Computed values

At the r²SCAN, for the best-conducting or the mean polarisation level, Cr5Se6S2 (P-3m1) (remark: above a zero of ε1 at 0.73 eV that is too damped to count) shows a lowest plasmon excitation energy (polarization-averaged or polarized along the best-conducting direction) of 20.38 eV.

According to r²SCAN, for the best-conducting or the mean polarisation, monoclinic Hf8ON2 (C2/m, monoclinic) (remark: above a zero of ε1 at 0.62 eV that is too damped to count) has a lowest plasmon excitation energy (polarization-averaged or polarized along the best-conducting direction) of 17.92 eV.

At the r²SCAN, for the best-conducting or the mean polarisation level, cubic Ta (Im-3m, cubic) (remark: above a zero of ε1 at 2.14 eV that is too damped to count) shows a lowest plasmon excitation energy (polarization-averaged or polarized along the best-conducting direction) of 21.81 eV.

According to r²SCAN, for the best-conducting or the mean polarisation, MAX-phase Ti2GaC (remark: above a zero of ε1 at 1.19 eV that is too damped to count) has a lowest plasmon excitation energy (polarization-averaged or polarized along the best-conducting direction) of 16.60 eV.

According to r²SCAN, for the best-conducting or the mean polarisation, V3Fe (Pm-3n) (remark: above a zero of ε1 at 0.45 eV that is too damped to count) has a lowest plasmon excitation energy (polarization-averaged or polarized along the best-conducting direction) of 11.19 eV.

According to r²SCAN, for the best-conducting or the mean polarisation, cubic MgZr3N (Pm-3m, cubic) (remark: above a zero of ε1 at 0.58 eV that is too damped to count) has a lowest plasmon excitation energy (polarization-averaged or polarized along the best-conducting direction) of 13.16 eV.

According to r²SCAN, for the best-conducting or the mean polarisation, Sc4Bi3Se (Cmmm) (remark: above a zero of ε1 at 0.70 eV that is too damped to count) has a lowest plasmon excitation energy (polarization-averaged or polarized along the best-conducting direction) of 15.79 eV.

At the r²SCAN, for the best-conducting or the mean polarisation level, cubic Ta3AlC4 (Pm-3m, cubic) (remark: above a zero of ε1 at 1.71 eV that is too damped to count) shows a lowest plasmon excitation energy (polarization-averaged or polarized along the best-conducting direction) of 22.11 eV.

According to r²SCAN, for the best-conducting or the mean polarisation, monoclinic Nd5Se7 (C2/m, monoclinic) has a lowest plasmon excitation energy (polarization-averaged or polarized along the best-conducting direction) of 1.07 eV.

According to r²SCAN, for the best-conducting or the mean polarisation, Hf5CrSb2 (I4/mcm) (remark: above a zero of ε1 at 0.83 eV that is too damped to count) has a lowest plasmon excitation energy (polarization-averaged or polarized along the best-conducting direction) of 18.33 eV.

According to r²SCAN, for the best-conducting or the mean polarisation, cubic Cs12K3Au4 (Im-3m, cubic) has a lowest plasmon excitation energy (polarization-averaged or polarized along the best-conducting direction) of 2.21 eV.

According to PBEsol, for the best-conducting or the mean polarisation, tetragonal Hf4TiN4 (I4/m, tetragonal) (wavelength: 633, thickness: 10) (remark: above a zero of ε1 at 4.11 eV that is too damped to count) has a lowest plasmon excitation energy (polarization-averaged or polarized along the best-conducting direction) of 20.21 eV.

At the r²SCAN, for the best-conducting or the mean polarisation level, cubic Y12Co6Cu (Im-3, cubic) (remark: above a zero of ε1 at 1.78 eV that is too damped to count) shows a lowest plasmon excitation energy (polarization-averaged or polarized along the best-conducting direction) of 12.98 eV.

According to r²SCAN, for the best-conducting or the mean polarisation, CrB-type TaB (remark: above a zero of ε1 at 2.73 eV that is too damped to count) has a lowest plasmon excitation energy (polarization-averaged or polarized along the best-conducting direction) of 23.40 eV.

According to r²SCAN, for the best-conducting or the mean polarisation, W3Mn20C6 (R-3m) (remark: above a zero of ε1 at 2.62 eV that is too damped to count) has a lowest plasmon excitation energy (polarization-averaged or polarized along the best-conducting direction) of 23.06 eV.

According to r²SCAN, for the best-conducting or the mean polarisation, Heusler Co2FeGe (Fm-3m, cubic) has a lowest plasmon excitation energy (polarization-averaged or polarized along the best-conducting direction) of 1.22 eV.

At the r²SCAN, for the best-conducting or the mean polarisation level, hexagonal SrNi2Ir3 (P6/mmm, hexagonal) (remark: above a zero of ε1 at 7.21 eV that is too damped to count) shows a lowest plasmon excitation energy (polarization-averaged or polarized along the best-conducting direction) of 13.92 eV.

According to r²SCAN, for the best-conducting or the mean polarisation, rhombohedral Y2ON (R-3m, rhombohedral) has a lowest plasmon excitation energy (polarization-averaged or polarized along the best-conducting direction) of 2.69 eV.

According to r²SCAN, for the best-conducting or the mean polarisation, tetragonal Y4ZrN5 (I4/m, tetragonal) has a lowest plasmon excitation energy (polarization-averaged or polarized along the best-conducting direction) of 1.62 eV.

At the r²SCAN+rVV10, for the best-conducting or the mean polarisation level, monoclinic CaSb2 (C2/m, monoclinic) (remark: above a zero of ε1 at 0.76 eV that is too damped to count) shows a lowest plasmon excitation energy (polarization-averaged or polarized along the best-conducting direction) of 13.43 eV.

At the r²SCAN, for the best-conducting or the mean polarisation level, monoclinic Ti5NbC3 (C2/m, monoclinic) (wavelength: 633, thickness: 10) (remark: above a zero of ε1 at 0.42 eV that is too damped to count) shows a lowest plasmon excitation energy (polarization-averaged or polarized along the best-conducting direction) of 18.04 eV.

At the r²SCAN, for the best-conducting or the mean polarisation level, hexagonal Ti5Al3N (P6_3/mcm, hexagonal) (remark: above a zero of ε1 at 0.74 eV that is too damped to count) shows a lowest plasmon excitation energy (polarization-averaged or polarized along the best-conducting direction) of 16.08 eV.

According to r²SCAN+rVV10, for the best-conducting or the mean polarisation, monoclinic Sb3AsTe2 (C2/c, monoclinic) has a lowest plasmon excitation energy (polarization-averaged or polarized along the best-conducting direction) of 5.54 eV.

According to r²SCAN, for the best-conducting or the mean polarisation, Pa3Ru7P4 (C2/m) (remark: above a zero of ε1 at 0.33 eV that is too damped to count) has a lowest plasmon excitation energy (polarization-averaged or polarized along the best-conducting direction) of 18.95 eV.